Calculated properties

According to GGA-PBEsol, ZrAgIn [F-43m, no. 216] has a mean atomic volume of 22.0 Å³/atom. According to HSE, V2WIn [P4/mmm, no. 123] has a theoretical energy band gap of 0.00 eV. According to TPSS, YWN3 [R3c, no. 161] (ε_[11-20] = -3%, uniaxial) has a theoretical Eg (direct) of 1.669 eV. According to r²SCAN, Zn3CdP8 [P1, no. 1] has a hole effective mass (harmonic mean over directions) of 0.439 m₀, a highest Gamma-point phonon wavenumber of the calculated cell of 475.7 cm-1 and an energy relative to the composition-weighted average of CdP2 and ZnP2 in their Pna21 forms of 11.70 meV atom⁻¹. At the r²SCAN level, Fe9Ge [C2/m, no. 12] shows a unit cell dimension a of 12.20 Å, a lattice parameter b of 4.043 Å, a c lattice constant of 4.974 Å, a ρ of 8.094 g/cc, a mean distance to the closest neighbouring atom of 2.466 Å and a conventional unit-cell parameter β of 105.8 degrees. Measurements on Fe0.9Ge0.1 (α solid solution, Im-3m) find a density of 7.97 g/cm³ (heat treated at 1000 C). According to GGA-PBEsol, PbV2O6 [C222, no. 21] has a highest Gamma-point phonon wavenumber of the calculated cell of 952.6 cm-1. At the DD-r2SCANH level, TlGaSSe [C2/m, no. 12] (ε_[100] = -1.5%, uniaxial) shows a theoretical energy band gap of 0.93 eV. According to vdW-DF2, ZrSnNi4 [F-43m, no. 216] (at 2.5 gigapascals) has a lowest zone-center optical phonon frequency (negative if imaginary) of -42.83 cm-1.